Simulation summary

orthorhombic Mg$_2$SiO$_4$ [No. 36], Ca-for-Mg substitution (4-fold site), 1 of 12 replaced
functional: r2SCAN
calculated widest gap near the Fermi level: 5.522 eV
calculated gap between filled and empty levels: 5.522 eV
experiment: undoped Mg2SiO4 (forsterite, Pnma): band gap 8.7 eV (300 K, normal-incidence specular reflectance)

tetragonal RhPd$_4$Ni$_4$ [No. 139], (100) face, 7.9 Å thick film
functional: r2SCAN+rVV10
net magnetic moment: 0.7 μB per atom